HSE06 gives AlPt2Zr2Sb (No. 122) a calculated density of 9.680 g/cm^3, a mean nearest-neighbour (NN) spacing of 2.675 Å, an a-axis lattice constant of 6.278 Å, a unit cell dimension c of 12.56 Å and a Pt-site bond length averaged over the 8 nearest neighbours of 2.719 Å.